DFT results

low-cristobalite SiO2(101) (single-silanol coverage: 4.9 nm⁻²), band of the bend of CH bonded to two C and Ru (mixed with the C-C stretch of CH bonded to two C and Ru; the 3rd highest in wavenumber of 5 such; 2 modes per cell) at the reacting site before the step O-Ru(C5H5)* + H2O + H2O → O-Ru(OH)* + CpH + H2O (earlier: RuCp2 binds at O-H and loses Cp as CpH), cell covering 1.6 square nanometres; rev-vdW-DF2 (remark: not checked against measurements); IR band intensity per simulation cell (electric field along the surface normal) 1.6 km/mol